{"formula": "Mg0.125Zn0.875O/ZnO on GaN(10−10)", "xc": "HSE06 with spin–orbit coupling", "remark": "this method failed a lab check: barrier for holes", "valence band step from ZnO to Mg0.125Zn0.875O [eV]": -0.101}
{"formula": "β-Al0.25In0.25Ga1.5O3/β-Al0.25Ga1.75O3 heterojunction on a (010) β-Al0.25In0.25Ga1.5O3 substrate", "xc": "a dielectric-dependent hybrid with spin–orbit coupling", "remark": "this method failed a lab check: barrier for holes", "valence band step from β-Al0.25Ga1.75O3 to β-Al0.25In0.25Ga1.5O3 [eV]": -0.0342}
{"formula": "β-Al1.25Ga0.75O3/β-Al0.25Ga1.75O3 heterojunction on a (−201) β-Al1.25Ga0.75O3 substrate", "xc": "a dielectric-dependent hybrid with spin–orbit coupling", "remark": "this method failed a lab check: barrier for holes", "valence band step from β-Al0.25Ga1.75O3 to β-Al1.25Ga0.75O3 [eV]": -0.288}
{"formula": "In0.1875Al0.375Ga0.4375N/GaN heterojunction on a (10−10) GaN substrate", "xc": "HSE06 with spin–orbit coupling", "remark": "this method failed a lab check: barrier for holes", "valence band step from GaN to In0.1875Al0.375Ga0.4375N [eV]": -0.100}
{"formula": "K0.5Ag0.5Ta0.5Nb0.5O3/K0.5Ag0.5NbO3 heterojunction on a (001) K0.5Ag0.5Ta0.5Nb0.5O3 substrate", "xc": "a dielectric-dependent hybrid with spin–orbit coupling", "valence band step from K0.5Ag0.5NbO3 to K0.5Ag0.5Ta0.5Nb0.5O3 [eV]": -0.0794, "computed energy gap of K0.5Ag0.5Ta0.5Nb0.5O3 [eV]": 3.11, "computed energy gap of K0.5Ag0.5NbO3 [eV]": 2.74}
{"formula": "β-Al0.25In0.25Ga1.5O3/β-Al0.75In0.5Ga0.75O3 on β-Al0.75In0.5Ga0.75O3(−201)", "xc": "a dielectric-dependent hybrid with spin–orbit coupling", "remark": "this method failed a lab check: barrier for holes", "valence band step from β-Al0.75In0.5Ga0.75O3 to β-Al0.25In0.25Ga1.5O3 [eV]": -0.104}
{"formula": "SrZrO3/KNbO3 on PrScO3(001)", "xc": "a dielectric-dependent hybrid with spin–orbit coupling", "valence band step from KNbO3 to SrZrO3 [eV]": -0.573, "computed energy gap of SrZrO3 [eV]": 5.88, "computed energy gap of KNbO3 [eV]": 2.82}
{"formula": "ZnO/Mg0.25Zn0.75O heterojunction on a (10−10) Mg0.125Zn0.875O substrate", "xc": "HSE06 with spin–orbit coupling", "remark": "this method failed a lab check: barrier for holes", "valence band step from Mg0.25Zn0.75O to ZnO [eV]": 0.234}
{"formula": "PbHfO3/Ca0.5Pb0.5HfO3 on PbHfO3(001)", "xc": "a dielectric-dependent hybrid with spin–orbit coupling", "valence band step from Ca0.5Pb0.5HfO3 to PbHfO3 [eV]": -0.132, "computed energy gap of PbHfO3 [eV]": 3.48, "computed energy gap of Ca0.5Pb0.5HfO3 [eV]": 4.42}
{"formula": "β-Ga2O3/β-Al0.5In0.5GaO3 on β-Al0.25Ga1.75O3(010)", "xc": "a dielectric-dependent hybrid with spin–orbit coupling", "remark": "this method failed a lab check: barrier for holes", "valence band step from β-Al0.5In0.5GaO3 to β-Ga2O3 [eV]": -0.270}
{"formula": "In0.3125Al0.6875As0.3125Sb0.6875/In0.3125Ga0.6875As0.3125Sb0.6875 heterojunction on a (110) InAs substrate", "xc": "HSE06 with spin–orbit coupling", "valence band step from In0.3125Ga0.6875As0.3125Sb0.6875 to In0.3125Al0.6875As0.3125Sb0.6875 [eV]": -0.267, "computed energy gap of In0.3125Al0.6875As0.3125Sb0.6875 [eV]": 1.36}
{"formula": "GaAs0.9375Sb0.0625/Ge heterojunction on a (110) MgS0.9375Te0.0625 substrate", "xc": "HSE06 with spin–orbit coupling", "valence band step from Ge to GaAs0.9375Sb0.0625 [eV]": -0.500, "computed energy gap of GaAs0.9375Sb0.0625 [eV]": 1.06, "computed energy gap of Ge [eV]": 0.573}
{"formula": "β-Al0.5Ga1.5O3/β-Al0.75In0.25GaO3 heterojunction on a (010) β-Ga2O3 substrate", "xc": "a dielectric-dependent hybrid with spin–orbit coupling", "remark": "this method failed a lab check: barrier for holes", "valence band step from β-Al0.75In0.25GaO3 to β-Al0.5Ga1.5O3 [eV]": 0.0528}
{"formula": "β-AlGaO3/β-Al0.75In0.25GaO3 heterojunction on a (010) β-Al0.25Ga1.75O3 substrate", "xc": "a dielectric-dependent hybrid with spin–orbit coupling", "remark": "this method failed a lab check: barrier for holes", "valence band step from β-Al0.75In0.25GaO3 to β-AlGaO3 [eV]": -0.0404}
{"formula": "β-Al1.5Ga0.5O3/β-Al1.25In0.25Ga0.5O3 heterojunction on a (001) β-Al1.5Ga0.5O3 substrate", "xc": "a dielectric-dependent hybrid with spin–orbit coupling", "remark": "this method failed a lab check: barrier for holes", "valence band step from β-Al1.25In0.25Ga0.5O3 to β-Al1.5Ga0.5O3 [eV]": -0.195}
{"formula": "GaN/Al0.375Ga0.625N on Al0.75Ga0.25N(0001)", "xc": "HSE06 with spin–orbit coupling", "remark": "this method failed a lab check: barrier for holes", "valence band step from Al0.375Ga0.625N to GaN [eV]": 0.350}
{"formula": "Ba0.5Pb0.5ZrO3/BaSnO3 on LaInO3(001)", "xc": "a dielectric-dependent hybrid with spin–orbit coupling", "valence band step from BaSnO3 to Ba0.5Pb0.5ZrO3 [eV]": 0.959, "computed energy gap of Ba0.5Pb0.5ZrO3 [eV]": 4.29, "computed energy gap of BaSnO3 [eV]": 3.04}
{"formula": "In0.1875Al0.25Ga0.5625N/GaN on GaN(0001)", "xc": "HSE06 with spin–orbit coupling", "remark": "this method failed a lab check: barrier for holes", "valence band step from GaN to In0.1875Al0.25Ga0.5625N [eV]": -0.0301}
{"formula": "β-Ga2O3/β-Al0.75In0.25GaO3 heterojunction on a (001) β-AlIn0.5Ga0.5O3 substrate", "xc": "a dielectric-dependent hybrid with spin–orbit coupling", "remark": "this method failed a lab check: barrier for holes", "valence band step from β-Al0.75In0.25GaO3 to β-Ga2O3 [eV]": 0.0317}
{"formula": "Al0.1875Ga0.8125N/In0.0625Al0.375Ga0.5625N heterojunction on a (0001) Al0.1875Ga0.8125N substrate", "xc": "HSE06 with spin–orbit coupling", "remark": "this method failed a lab check: barrier for holes", "valence band step from In0.0625Al0.375Ga0.5625N to Al0.1875Ga0.8125N [eV]": 0.0510}
{"formula": "GaSb/Cd0.625Mg0.375S0.1875Se0.8125 heterojunction on a (110) GaSb substrate", "xc": "HSE06 with spin–orbit coupling", "valence band step from Cd0.625Mg0.375S0.1875Se0.8125 to GaSb [eV]": 1.83, "computed energy gap of GaSb [eV]": 0.593, "computed energy gap of Cd0.625Mg0.375S0.1875Se0.8125 [eV]": 2.03}
{"formula": "BaTiO3/BaSnO3 heterojunction on a (001) Sr0.5Ca0.5ZrO3 substrate", "xc": "a dielectric-dependent hybrid with spin–orbit coupling", "valence band step from BaSnO3 to BaTiO3 [eV]": 0.819, "computed energy gap of BaTiO3 [eV]": 3.09, "computed energy gap of BaSnO3 [eV]": 3.39}
{"formula": "β-Al1.25Ga0.75O3/β-Al0.5Ga1.5O3 heterojunction on a (010) β-Al1.25Ga0.75O3 substrate", "xc": "a dielectric-dependent hybrid with spin–orbit coupling", "remark": "this method failed a lab check: barrier for holes", "valence band step from β-Al0.5Ga1.5O3 to β-Al1.25Ga0.75O3 [eV]": -0.153}
{"formula": "GaN/In0.1875Al0.5Ga0.3125N heterojunction on a (10−10) GaN substrate", "xc": "HSE06 with spin–orbit coupling", "remark": "this method failed a lab check: barrier for holes", "valence band step from In0.1875Al0.5Ga0.3125N to GaN [eV]": 0.176}
{"formula": "ZnSe0.6875Te0.3125/In0.75Ga0.25P heterojunction on a (110) Hg0.5Mg0.5S substrate", "xc": "HSE06 with spin–orbit coupling", "valence band step from In0.75Ga0.25P to ZnSe0.6875Te0.3125 [eV]": -0.0267, "computed energy gap of ZnSe0.6875Te0.3125 [eV]": 1.87, "computed energy gap of In0.75Ga0.25P [eV]": 1.55}
{"formula": "β-In0.25Ga1.75O3/β-Al0.75In0.25GaO3 on β-Ga2O3(001)", "xc": "a dielectric-dependent hybrid with spin–orbit coupling", "remark": "this method failed a lab check: barrier for holes", "valence band step from β-Al0.75In0.25GaO3 to β-In0.25Ga1.75O3 [eV]": 0.0362}
{"formula": "GaAs0.9375P0.0625/Ge0.9375Sn0.0625 on Ge(110)", "xc": "HSE06 with spin–orbit coupling", "valence band step from Ge0.9375Sn0.0625 to GaAs0.9375P0.0625 [eV]": -0.746, "computed energy gap of GaAs0.9375P0.0625 [eV]": 1.35, "computed energy gap of Ge0.9375Sn0.0625 [eV]": 0.482}
{"formula": "Sr0.5Pb0.5Zr0.5Sn0.5O3/PbHfO3 heterojunction on a (001) PbHfO3 substrate", "xc": "a dielectric-dependent hybrid with spin–orbit coupling", "valence band step from PbHfO3 to Sr0.5Pb0.5Zr0.5Sn0.5O3 [eV]": -0.196, "computed energy gap of Sr0.5Pb0.5Zr0.5Sn0.5O3 [eV]": 4.48, "computed energy gap of PbHfO3 [eV]": 3.48}
{"formula": "Al0.4375Ga0.5625As/Ge heterojunction on a (110) Ge substrate", "xc": "HSE06 with spin–orbit coupling", "valence band step from Ge to Al0.4375Ga0.5625As [eV]": -0.875, "computed energy gap of Al0.4375Ga0.5625As [eV]": 1.92, "computed energy gap of Ge [eV]": 0.716}
{"formula": "β-Al0.75In0.25GaO3/β-Al0.75Ga1.25O3 heterojunction on a (010) β-Al0.75Ga1.25O3 substrate", "xc": "a dielectric-dependent hybrid with spin–orbit coupling", "remark": "this method failed a lab check: barrier for holes", "valence band step from β-Al0.75Ga1.25O3 to β-Al0.75In0.25GaO3 [eV]": 0.0351}
{"formula": "β-AlGaO3/β-Al0.5In0.25Ga1.25O3 on β-Ga2O3(010)", "xc": "a dielectric-dependent hybrid with spin–orbit coupling", "remark": "this method failed a lab check: barrier for holes", "valence band step from β-Al0.5In0.25Ga1.25O3 to β-AlGaO3 [eV]": -0.0900}
{"formula": "InP/CdS heterojunction on a (110) AlP0.5Sb0.5 substrate", "xc": "HSE06 with spin–orbit coupling", "valence band step from CdS to InP [eV]": 0.963, "computed energy gap of InP [eV]": 1.42, "computed energy gap of CdS [eV]": 2.10, "experimental value": "the interface of InP with CdS: valence band offset 0.77 eV (in size, (100) face, crystalline CdS on InP(100), photoemission)"}